Simulation summary

NaAgTa2O6 (space group R3) (gap: HSE06, wavelength: 1310, thickness: 500) was studied in an independent-particle absorption spectrum (r²SCAN, shifted to HSE06's gap), where its Vd equals 22.7.

Within an independent-particle absorption spectrum (r²SCAN, shifted to HSE06's gap), monoclinic TiK4SiS6 (space group Cm) (gap: HSE06, wavelength: 589, thickness: 500) is found to have a Vd of 14.1.

Within an independent-particle absorption spectrum (r²SCAN, shifted to G0W0's gap), orthorhombic La2O2S (space group Amm2) (remark: on G0W0's gap) is found to have a Vd of 30.0, a maximum theoretical power conversion efficiency (PCE) of a solar absorber layer 500 nm thick of 0.0 %, an α(315 nm) of 0.00 per μm, an optical anisotropy Δn (315 nm) of 0.114 and a refractive index n (λ = 315 nm) of 2.30. Experimentally, La2O2S (hexagonal, P-3m1) has a refractive index of 2.2 (single crystal).

monoclinic Zn(HCO2)(OH) (space group Cc) (gap: HSE06, wavelength: 589, thickness: 500) was studied in an independent-particle absorption spectrum (r²SCAN, shifted to HSE06's gap), where its Vd equals 54.6.

Within an independent-particle absorption spectrum (r²SCAN, shifted to G0W0's gap), rhombohedral LaRbO2 (space group R-3m) (remark: on G0W0's gap) is found to have a Vd of 42.6, a maximum theoretical power conversion efficiency (PCE) of a solar absorber layer 500 nm thick of 0.0 %, an α(315 nm) of 0.00 per μm, an optical anisotropy Δn (315 nm) of 0.101 and a refractive index n (λ = 315 nm) of 1.93.

Within an independent-particle absorption spectrum (r²SCAN, shifted to HSE06's gap), rhombohedral In3ScBr6 (space group R-3) (gap: HSE06, wavelength: 589, thickness: 500) is found to have a Vd of 9.4.

YHfO2N (space group R3m) (gap: HSE06, wavelength: 589, thickness: 500) was studied in an independent-particle absorption spectrum (r²SCAN+rVV10, shifted to HSE06's gap), where its Vd equals 28.6.